Computed values

When V8Ni7Rh (space group No. 44) is calculated with r2SCAN, the average distance from Ni to its 13 nearest neighbors is 2.624 angstrom.